Calculated properties

compound & symmetry & theory & lowest zone-center optical phonon frequency (negative if imaginary) [cm-1] \\
\hline
Li3LuAs2 & P-3m1 & PET-MAD-S 1.6 (machine-learned potential) & 115.4 \\
ordered Cs$_{0.5}$K$_{0.5}$MgSb & No. 99 & PET-OMat-S+D3(BJ) (machine-learned potential) & 61.24 \\
Mo$_3$Co$_2$Ni & No. 187 & SevenNet-0 (machine-learned potential) & 59.45 \\
Tl$_2$PdO$_2$ & No. 36 & GGA-PBEsol & 13.54 \\